Simulation summary

| Formula | Space group | Theory | Calculated bandgap [eV] | observed |
|---|---|---|---|---|
| tetragonal aluminum trifluoride (AlF3) | P41212, No. 92 | DD-r²SCANH | 13.15 | AlF3 (R-3c): band gap = 11.0 eV (approximate value) |
| ZnGa2SiS6 | Fdd2 | r²SCAN+rVV10 | 3.14 | - |
| tetragonal Ti3Mn4AlH | I-4m2, No. 119 | r²SCAN | 0.00 | - |
| PaNi2Ir3 | P6/mmm | r²SCAN | 0.00 | - |